First-principles data

Q: What does scalar-relativistic PBE0 give for the Sc–Se pair (neutral atoms, isolated) (lowest-lying state found, measured from the free-atom dissociation limit) (remark: not checked against measurements)?
A: The interaction energy (0.25 Å apart) is 7775.6 eV, the interaction energy (0.3 Å apart) is 5060.2 eV, the interaction energy (0.35 Å apart) is 3489.2 eV, the interaction energy (0.4 Å apart) is 2497.3 eV, the interaction energy (0.45 Å apart) is 1757.7 eV and the interaction energy (0.5 Å apart) is 1259.6 eV.

Q: What does scalar-relativistic LDA give for the Sn–Os pair (neutral atoms, isolated) (lowest-lying state found, measured from the free-atom dissociation limit) (remark: not checked against measurements)?
A: The interaction energy (0.9 Å apart) is 458.3 eV and the interaction energy (1 Å apart) is 288.0 eV.

Q: What does scalar-relativistic MP2 give for the Ge–Tl pair (neutral atoms, isolated) (lowest-lying state found, measured from the free-atom dissociation limit) (remark: not checked against measurements; lacks spin-orbit coupling, which matters here)?
A: The interaction energy (1.1 Å apart) is 135.6 eV, the interaction energy (1.2 Å apart) is 85.20 eV, the interaction energy (1.3 Å apart) is 53.95 eV, the interaction energy (1.4 Å apart) is 34.24 eV, the interaction energy (1.5 Å apart) is 21.62 eV and the interaction energy (1.6 Å apart) is 13.44 eV.

Task: estimate the scalar-relativistic r2SCAN result for the Cd–Re pair (neutral atoms, isolated) (lowest-lying state found, measured from the free-atom dissociation limit) (remark: not checked against measurements; lacks spin-orbit coupling, which matters here).
Answer: interaction energy (1.1 Å apart) 170.8 eV, interaction energy (1.2 Å apart) 111.4 eV, interaction energy (1.3 Å apart) 73.79 eV, interaction energy (1.4 Å apart) 49.66 eV, interaction energy (1.5 Å apart) 33.51 eV and interaction energy (1.6 Å apart) 22.62 eV

Task: estimate the scalar-relativistic MP2 result for the He–Ir pair (neutral atoms, isolated) (lowest-lying state found, measured from the free-atom dissociation limit) (remark: not checked against measurements; lacks spin-orbit coupling, which matters here).
Answer: interaction energy (0.6 Å apart) 139.6 eV, interaction energy (0.7 Å apart) 79.89 eV, interaction energy (0.8 Å apart) 46.72 eV, interaction energy (0.9 Å apart) 27.39 eV, interaction energy (1 Å apart) 15.89 eV and interaction energy (1.1 Å apart) 9.070 eV

Q: What does scalar-relativistic r2SCAN give for the Sr–Ta pair (neutral atoms, isolated) (lowest-lying state found, measured from the free-atom dissociation limit) (remark: not checked against measurements; lacks spin-orbit coupling, which matters here)?
A: The interaction energy (1.8 Å apart) is 7.198 eV, the interaction energy (2 Å apart) is 2.615 eV, the interaction energy (2.2 Å apart) is 0.614 eV, the interaction energy (2.4 Å apart) is -0.333 eV and the interaction energy (2.6 Å apart) is -0.758 eV.

Task: estimate the scalar-relativistic Hartree-Fock result for an isolated pair of neutral C and Ba atoms (lowest electronic state found, relative to the separate atoms) (remark: not checked against measurements).
Answer: interaction energy (1 Å apart) 67.95 eV, interaction energy (1.1 Å apart) 42.85 eV, interaction energy (1.2 Å apart) 26.84 eV, interaction energy (1.3 Å apart) 16.87 eV, interaction energy (1.4 Å apart) 10.71 eV and interaction energy (1.5 Å apart) 6.877 eV

Q: What does scalar-relativistic ωB97M-V give for an isolated pair of neutral C and Zr atoms (lowest electronic state found, relative to the separate atoms) (remark: not checked against measurements)?
A: The interaction energy (0.9 Å apart) is 62.26 eV, the interaction energy (1 Å apart) is 34.66 eV, the interaction energy (1.1 Å apart) is 17.84 eV, the interaction energy (1.2 Å apart) is 7.802 eV, the interaction energy (1.3 Å apart) is 1.832 eV and the interaction energy (1.4 Å apart) is -1.654 eV.

Task: estimate the scalar-relativistic PBE0 result for an isolated pair of neutral H and Cd atoms (lowest electronic state found, relative to the separate atoms) (remark: not checked against measurements).
Answer: interaction energy (0.25 Å apart) 633.2 eV, interaction energy (0.3 Å apart) 431.7 eV, interaction energy (0.35 Å apart) 300.5 eV, interaction energy (0.4 Å apart) 212.2 eV, interaction energy (0.45 Å apart) 152.1 eV and interaction energy (0.5 Å apart) 110.9 eV

Task: estimate the scalar-relativistic r2SCAN result for the Ar–Ti pair (neutral atoms, isolated) (lowest-lying state found, measured from the free-atom dissociation limit) (remark: not checked against measurements; r2SCAN's free Ti atom has a configuration that isn't the lowest in CCSD(T)).
Answer: interaction energy (2.4 Å apart) 0.344 eV, interaction energy (2.6 Å apart) 0.147 eV, interaction energy (2.8 Å apart) 0.061 eV and interaction energy (3 Å apart) 0.021 eV

Q: What does scalar-relativistic PBE0 give for the O–Nb pair (neutral atoms, isolated) (lowest-lying state found, measured from the free-atom dissociation limit) (remark: not checked against measurements)?
A: The interaction energy (1 Å apart) is 33.96 eV, the interaction energy (1.1 Å apart) is 16.28 eV, the interaction energy (1.2 Å apart) is 5.722 eV, the interaction energy (1.3 Å apart) is -0.662 eV and the interaction energy (1.4 Å apart) is -4.410 eV.

Q: What does scalar-relativistic r2SCAN give for an isolated pair of neutral Mo and Cd atoms (lowest electronic state found, relative to the separate atoms) (remark: not checked against measurements)?
A: The interaction energy (1.4 Å apart) is 43.88 eV, the interaction energy (1.5 Å apart) is 30.25 eV, the interaction energy (1.6 Å apart) is 20.73 eV, the interaction energy (1.8 Å apart) is 9.851 eV, the interaction energy (2 Å apart) is 4.337 eV and the interaction energy (2.2 Å apart) is 1.665 eV.

Q: What does scalar-relativistic r2SCAN give for the He–Hg pair (neutral atoms, isolated) (lowest-lying state found, measured from the free-atom dissociation limit) (remark: not checked against measurements)?
A: The interaction energy (1.4 Å apart) is 5.843 eV, the interaction energy (1.5 Å apart) is 4.202 eV, the interaction energy (1.6 Å apart) is 3.056 eV, the interaction energy (1.8 Å apart) is 1.651 eV, the interaction energy (2 Å apart) is 0.903 eV and the interaction energy (2.2 Å apart) is 0.494 eV.

Q: What does scalar-relativistic MP2 give for an isolated pair of neutral Cl and Re atoms (lowest electronic state found, relative to the separate atoms) (remark: not checked against measurements)?
A: The interaction energy (0.9 Å apart) is 209.6 eV.

Task: estimate the scalar-relativistic PBE0 result for the Ti–Cr pair (neutral atoms, isolated) (lowest-lying state found, measured from the free-atom dissociation limit) (remark: not checked against measurements).
Answer: interaction energy (1.1 Å apart) 30.45 eV, interaction energy (1.2 Å apart) 16.86 eV, interaction energy (1.3 Å apart) 8.765 eV, interaction energy (1.4 Å apart) 4.121 eV, interaction energy (1.5 Å apart) 1.863 eV and interaction energy (1.6 Å apart) 0.702 eV

Task: estimate the scalar-relativistic MP2 result for the Ne–Os pair (neutral atoms, isolated) (lowest-lying state found, measured from the free-atom dissociation limit) (remark: not checked against measurements; lacks spin-orbit coupling, which matters here).
Answer: interaction energy (1.5 Å apart) 9.177 eV, interaction energy (1.6 Å apart) 6.384 eV, interaction energy (1.8 Å apart) 2.944 eV, interaction energy (2 Å apart) 1.489 eV, interaction energy (2.2 Å apart) 0.813 eV and interaction energy (2.4 Å apart) 0.458 eV